DFT results

crystal; symmetry; method; energy of formation [eV/atom]
Cu2NiO3; Pmmn, No. 59; r2SCAN+U; -0.92
Zr2ZnC; Cmcm, No. 63; r²SCAN; -0.69